First-principles data

With transition-state theory on rev-vdW-DF2//r2SCAN+rVV10, we obtain for (cyclopentadienyl)tris(dimethylamido)hafnium adsorbed on a full inhibitor layer of 2,2,6,6-tetramethyl-3,5-heptanedione (enol) (bound by Hthd + NH2* → C11H19O2* + NH3; 1.7 per nm²), less one molecule per cell, on amorphous Si3N4 with 4.3 NH2 and 4.3 NH per nm² (1.16 nm² cell) (remark: not checked against measurements; one patch of a glass that a learned potential made; the reference layer relaxed to a lower form; the slab has a lower form; with estimated vibrations) an Arrhenius activation energy for molecular desorption (250 °C) of 0.71 eV, a log10[k_des,mol (s⁻¹)] at 150 °C of 10.6 and a log10[k_des,mol (s⁻¹)] at 250 °C of 12.3.
With transition-state theory on r2SCAN+rVV10, we obtain for 3-hexyne adsorbed on bare Ru(0001) (1.01 nm² cell) an Arrhenius activation energy for molecular desorption (250 °C) of 3.57 eV, a log10 of the attempt frequency for molecular desorption in s⁻¹ at 250 °C of 18.8, a log10[k_des,mol (s⁻¹)] at 150 °C of -23.7, a log10[k_des,mol (s⁻¹)] at 250 °C of -15.5, a log10[k_des,mol (s⁻¹)] at 350 °C of -10.0 and a log10[k_des,mol (s⁻¹)] at 450 °C of -6.1.